First-principles data

band alignment (HSE06, as a correction to r²SCAN+rVV10) predicts that an orthorhombic Ag1 C4 N3(010) slab [Ima2, No. 46] has a limiting barrier from InP by HSE06 of 1.11 eV, a barrier for holes from InP by HSE06 at the most stable face of 1.11 eV and a barrier for electrons from InP by HSE06 at the most stable face of 2.15 eV.